Calculated properties

We ran DFT-r2SCAN on a free-standing 1.14 nm thick (110) film of Cu (space group Fm-3m) (9 atomic layers, with 5.5 F atoms/nm² adsorbed in an ordered layer on the top face) (remark: this method missed its lab check on elements' work functions) and found that its WF (avg. of top and bottom faces) is 5.38 eV.
When initially unpassivated niobium (110) surface with bromine adsorbed to an areal density of 13.0 atoms/nm² (lateral cell area of 0.92 nm²) is calculated with RPBE//r²SCAN+rVV10 (remark: a rebuilt layer, which a real surface needn't reach; r2SCAN+rVV10 missed its lab check on level shifts), the Φ is 4.61 eV and the change in work function from the unmodified surface is 0.22 eV.